Simulation summary

NaAg₂BiBr₃Cl₃ (space group #1) was studied in DFT-r2SCAN, where its effective mass of electrons equals 1.09 m_e.
Within DFT-PBEsol, Al₆As₅N (space group #157) is found to have an effective mass of electrons of 0.13 m_e.
KLaO₂ (space group #194) was studied in DFT-r2SCAN, where its effective mass of electrons equals 0.99 m_e.
Within DFT-PBEsol, LiZrRhPb (space group #216) is found to have an effective mass of electrons of 2.63 m_e.
Within r2SCAN+rVV10, SnHfS₄ (space group #160) is found to have an effective mass of electrons of 1.33 m_e.
NaLa2TaS3O3 (space group Pc) was studied in r2SCAN+D3(BJ)-ATM (remark: doubtful), where its effective mass of electrons equals 2.44 m_e.
Within DFT-PBEsol, B₂NP (space group #26) is found to have an effective mass of electrons of 0.37 m_e.
Within DFT-PBEsol, lithium aluminum selenide (space group #164) is found to have an effective mass of electrons of 0.35 m_e.